Crystal, Space group, Functional, Result
ZnIn4, I4/mmm, r2SCAN meta-GGA, bare Drude plasma energy 10.09 eV; minimum unscreened ħω_p over polarizations 9.70 eV; lowest plasmon excitation energy 11.15 eV; −ε_1/ε_2 at 633 nm 3.3; solar absorptivity of the opaque material 8 %; visible light transmission (VLT) through a 10 nm film 14 %
Dy2Ni2In, Cmmm, r2SCAN meta-GGA, bare Drude plasma energy 4.43 eV; minimum unscreened ħω_p over polarizations 2.75 eV; lowest plasmon excitation energy 12.69 eV; −ε_1/ε_2 at 633 nm 0.38; solar absorptivity of the opaque material 40 %; visible light transmission (VLT) through a 10 nm film 30 %
Ag₂F₃, No. 167, r2SCAN meta-GGA, bare Drude plasma energy 1.68 eV; minimum unscreened ħω_p over polarizations 1.56 eV; lowest plasmon excitation energy 1.37 eV; transparency window width above the plasmon energy 0.14 eV; solar absorptivity of the opaque material 71 %; visible light transmission (VLT) through a 10 nm film 93 %
BaZnSn, No. 194, r2SCAN meta-GGA, bare Drude plasma energy 1.57 eV; minimum unscreened ħω_p over polarizations 0.91 eV; lowest plasmon excitation energy 10.20 eV; −ε_1/ε_2 at 633 nm 0.19; solar absorptivity of the opaque material 55 %; visible light transmission (VLT) through a 10 nm film 42 %
Ga₂GeBi, No. 122, r2SCAN+rVV10, bare Drude plasma energy 4.99 eV; lowest plasmon excitation energy 13.92 eV; solar absorptivity of the opaque material 53 %; visible light transmission (VLT) through a 10 nm film 47 %; bandwidth of hyperbolic dispersion 0.00 eV; mean imaginary part of the interband dielectric function from 800 to 2500 nm 5.2
ThPa₂O₆, No. 164, r2SCAN meta-GGA, bare Drude plasma energy 1.46 eV; minimum unscreened ħω_p over polarizations 0.38 eV; lowest plasmon excitation energy 12.32 eV; solar absorptivity of the opaque material 76 %; visible light transmission (VLT) through a 10 nm film 91 %; bandwidth of hyperbolic dispersion 0.00 eV
ScHf2Sn, Cmcm, r2SCAN meta-GGA, bare Drude plasma energy 2.06 eV; minimum unscreened ħω_p over polarizations 1.02 eV; lowest plasmon excitation energy 15.57 eV; solar absorptivity of the opaque material 46 %; visible light transmission (VLT) through a 10 nm film 24 %; bandwidth of hyperbolic dispersion 0.00 eV
Zr₂Ti₂C₃, No. 12, r2SCAN meta-GGA, bare Drude plasma energy 3.44 eV; minimum unscreened ħω_p over polarizations 2.21 eV; lowest plasmon excitation energy 17.22 eV; solar absorptivity of the opaque material 53 %; visible light transmission (VLT) through a 10 nm film 30 %; bandwidth of hyperbolic dispersion 0.00 eV
CrNi₃Sb₄, No. 164, r2SCAN meta-GGA, bare Drude plasma energy 4.80 eV; minimum unscreened ħω_p over polarizations 3.94 eV; lowest plasmon excitation energy 16.94 eV; −ε_1/ε_2 at 633 nm 0.21; solar absorptivity of the opaque material 40 %; visible light transmission (VLT) through a 10 nm film 30 %
Sr₂Ag₃Ga₄Al, No. 115, r2SCAN meta-GGA, bare Drude plasma energy 5.33 eV; minimum unscreened ħω_p over polarizations 4.12 eV; lowest plasmon excitation energy 12.04 eV; −ε_1/ε_2 at 633 nm 0.54; solar absorptivity of the opaque material 32 %; visible light transmission (VLT) through a 10 nm film 32 %
YScAg₄, No. 123, r2SCAN meta-GGA, bare Drude plasma energy 4.27 eV; minimum unscreened ħω_p over polarizations 3.86 eV; lowest plasmon excitation energy 10.40 eV; solar absorptivity of the opaque material 48 %; visible light transmission (VLT) through a 10 nm film 26 %; bandwidth of hyperbolic dispersion 0.00 eV
SrMg₂Cu₂, No. 139, r2SCAN meta-GGA, bare Drude plasma energy 5.81 eV; lowest plasmon excitation energy 9.90 eV; −ε_1/ε_2 at 633 nm 1.8; solar absorptivity of the opaque material 22 %; visible light transmission (VLT) through a 10 nm film 43 %; bandwidth of hyperbolic dispersion 0.00 eV